[r²SCAN] Ru4 Ti3 Zn1 in R-3m, #166, (01-12) face, terminated by 2 Ru over 2 Ti: WF = 3.9 eV
[r²SCAN] VFe4AlSi2 in R-3m, (0001) surface, ending in half a plane of Fe over Si: WF = 4.5 eV
[r²SCAN] Au1 S2 Ta14 in R-3, #148, (10-11) face, terminated by Ta over Au: WF = 4.1 eV
[r²SCAN] Co1 Ge1 Mn2 in Imm2, #44, (011) face, terminated by Mn over Ge: WF = 3.5 eV
[r²SCAN+rVV10] rock-salt neodymium bismuthide, (111) face, terminated by a half-occupied layer of Bi over Nd: WF = 4.7 eV
[r²SCAN] Ru3 W1 in Pm-3m, #221, (110) face, terminated by a half-occupied layer of Ru over WRu: WF = 4.3 eV
[r²SCAN] Ga5 Ir1 Sc3 in P-62m, #189, (0001) face, terminated by 5 Ga over Sc3Ir: WF = 4.6 eV
[r²SCAN] N1 Rh2 Zr6 in C2/m, #12, (20-1) face, terminated by Zr over ZrRh: WF = 3.9 eV